Simulation summary

r2SCAN+rVV10 predicts that HF/a-InGaZnO4 (coverage 6.0 nm⁻², clean starting surface) (1.16 nm² cell) (remark: a rebuilt layer, which a real surface needn't reach; one patch of a glass that a learned potential made) has a mean Bader charge before the modification, lifted surface O bonded to 1 H of the added atoms of -1.27 e, an average Bader charge after modification on lifted surface O bonded to 1 added H of -1.23 e, a d_avg of uncleaved oxygen–zinc back bonds before the surface is modified (surface O subsequently raised and coordinated by 1 added H) of 1.866 Å and an average length of the intact O–Zn back bonds after surface modification (lifted surface O bonded to 1 added H) of 1.891 Å.
r2SCAN+rVV10 gives a rearranged configuration of clean monoclinic HfO2(001) after HCl adsorption at 0.9 molecules/nm² (1.05 nm² cell) an avg. Bader partial charge prior to modification, surface O binding 1 added H of -1.29 e, an avg. Bader partial charge, surface O carrying 1 added H, after modification of -1.30 e, an average initial length of the O–Hf back bonds left unbroken by the modification, for surface O atoms that bond to 1 added H of 1.980 Å and a post-modification average O–Hf back-bond distance (unbroken bonds) at surface O sites with 1 added H of 2.166 Å.
r2SCAN+rVV10 predicts that β-Si3N4(0001) with 6.0 NH2 and 6.0 NH per nm², after replacing 2.0 NH2 per nm² by Br (1.50 nm² cell) has an avg. Bader partial charge prior to modification, surface Si binding 1 added Br of 3.22 e, an avg. Bader partial charge, surface Si carrying 1 added Br, after modification of 3.12 e, an average initial length of the Si–N back bonds left unbroken by the modification, for surface Si atoms that bond to 1 added Br of 1.723 Å and a post-modification average Si–N back-bond distance (unbroken bonds) at surface Si sites with 1 added Br of 1.708 Å.
r2SCAN+rVV10 gives the (0001) face of low quartz (SiO2), initially adsorbate-free and closed by Si–O–Si linkages, with HBr adsorbed to an areal density of 4.9 nm⁻² (1.44 nm² cell) (remark: a rebuilt layer, which a real surface needn't reach) an avg. Bader partial charge prior to modification, surface Si binding 1 added Br of 3.35 e, an avg. Bader partial charge, surface Si carrying 1 added Br, after modification of 3.24 e, an average initial length of the Si–O back bonds left unbroken by the modification, for surface Si atoms that bond to 1 added Br of 1.606 Å and a post-modification average Si–O back-bond distance (unbroken bonds) at surface Si sites with 1 added Br of 1.608 Å.
r2SCAN+rVV10 predicts that TiO2(101) (anatase, initially bare) after HBr adsorption to a surface coverage of 1.7 per square nanometer (1.16 nm² cell) has an avg. Bader partial charge prior to modification, surface O binding 1 added H of -1.04 e, an avg. Bader partial charge, surface O carrying 1 added H, after modification of -1.24 e, an average initial length of the O–Ti back bonds left unbroken by the modification, for surface O atoms that bond to 1 added H of 1.829 Å and a post-modification average O–Ti back-bond distance (unbroken bonds) at surface O sites with 1 added H of 1.988 Å.
r2SCAN+rVV10 predicts that initially bare AlN(10-10), after adsorbing 3.2 HBr per nm² (0.93 nm² cell) has an avg. Bader partial charge prior to modification, surface N binding 1 added H of -2.42 e, an avg. Bader partial charge, surface N carrying 1 added H, after modification of -2.08 e, an average initial length of the N–Al back bonds left unbroken by the modification, for surface N atoms that bond to 1 added H of 1.804 Å and a post-modification average N–Al back-bond distance (unbroken bonds) at surface N sites with 1 added H of 1.888 Å.
r2SCAN+rVV10 gives a rearranged form of amorphous Al2O3 with OH, after adsorbing 7.2 HF per nm² (1.11 nm² cell) (remark: a rebuilt layer, which a real surface needn't reach; one patch of a glass that a learned potential made) a mean Bader charge before the modification, lifted surface O bonded to 2 H of the added atoms of -1.72 e and an average Bader charge after modification on lifted surface O bonded to 2 added H of -1.20 e.
r2SCAN+rVV10 gives initially bare wurtzite-structure ZnO(10-10) in which each of 4.5 O per nm² has been replaced by 2 F (1.34 nm² cell) an avg. Bader partial charge prior to modification, surface Zn binding 1 added F of 1.28 e, an avg. Bader partial charge, surface Zn carrying 1 added F, after modification of 1.32 e, an average initial length of the Zn–O back bonds left unbroken by the modification, for surface Zn atoms that bond to 1 added F of 1.952 Å and a post-modification average Zn–O back-bond distance (unbroken bonds) at surface Zn sites with 1 added F of 1.946 Å.
r2SCAN+rVV10 gives Si0.5Ge0.5(100)-(2×1), with one H on each dimer atom, after replacing 4.9 H per nm² by I (1.23 nm² cell) (remark: one random arrangement of the alloy) an avg. Bader partial charge prior to modification, surface Si binding 1 added I of 0.91 e, an avg. Bader partial charge, surface Si carrying 1 added I, after modification of 0.71 e, a mean bond length before surface modification of the Si–Ge and Si–Si backbonds that stay unbroken (surface Si that binds 1 of the added I atoms) of 2.404 Å and a mean bond distance ⟨r⟩ after surface treatment for the surviving backbonds to Ge and Si of a surface Si atom with 1 newly attached I of 2.416 Å.
r2SCAN+rVV10 predicts that Cu(100) + 7.9 Br/nm² (adsorbed on the bare surface) (1.01 nm² cell) has an avg. Bader partial charge prior to modification, surface Cu binding 2 added Br of -0.02 e, an avg. Bader partial charge, surface Cu carrying 2 added Br, after modification of 0.21 e, an average backbond length to Cu before the modification for surface Cu bound to 2 of the added Br (intact backbonds only) of 2.499 Å and an average length of the unbroken Cu–Cu back bonds after surface modification, for surface Cu atoms with 2 added Br attached of 2.518 Å.
r2SCAN+rVV10 gives surface-hydroxylated bixbyite Y2O3(111) (3.1 × 10¹⁴ bridging OH/cm²) after HF uptake of 2.1 × 10¹⁴ cm⁻² (1.94 nm² cell) an avg. Bader partial charge prior to modification, surface Y binding 1 added F of 2.21 e, an avg. Bader partial charge, surface Y carrying 1 added F, after modification of 2.24 e, an average initial length of the Y–O back bonds left unbroken by the modification, for surface Y atoms that bond to 1 added F of 2.303 Å and a post-modification average Y–O back-bond distance (unbroken bonds) at surface Y sites with 1 added F of 2.341 Å.
r2SCAN+rVV10 predicts that initially bare Al(110), after adsorbing 13.3 H per nm² (0.90 nm² cell) (remark: a rebuilt layer, which a real surface needn't reach) has an avg. Bader partial charge prior to modification, surface Al binding 1 added H of 0.00 e, an avg. Bader partial charge, surface Al carrying 1 added H, after modification of 0.46 e, an average backbond length to Al before the modification for surface Al bound to 1 of the added H (intact backbonds only) of 2.807 Å and an average length of the unbroken Al–Al back bonds after surface modification, for surface Al atoms with 1 added H attached of 2.819 Å.
r2SCAN+rVV10 gives surface-hydroxylated bixbyite In2O3(111) (3.4 × 10¹⁴ bridging OH/cm²) after HF uptake of 1.1 × 10¹⁴ cm⁻² (1.78 nm² cell) (remark: a rebuilt layer, which a real surface needn't reach) an avg. Bader partial charge prior to modification, surface In binding 1 added F of 1.93 e, an avg. Bader partial charge, surface In carrying 1 added F, after modification of 1.99 e, an average initial length of the In–O back bonds left unbroken by the modification, for surface In atoms that bond to 1 added F of 2.178 Å and a post-modification average In–O back-bond distance (unbroken bonds) at surface In sites with 1 added F of 2.212 Å.
r2SCAN+rVV10 gives initially bare monoclinic ZrO2(-111), after adsorbing 1.5 HCl per nm² (1.33 nm² cell) an avg. Bader partial charge prior to modification, surface Zr binding 1 added Cl of 2.65 e, an avg. Bader partial charge, surface Zr carrying 1 added Cl, after modification of 2.65 e, an average initial length of the Zr–O back bonds left unbroken by the modification, for surface Zr atoms that bond to 1 added Cl of 2.115 Å and a post-modification average Zr–O back-bond distance (unbroken bonds) at surface Zr sites with 1 added Cl of 2.166 Å.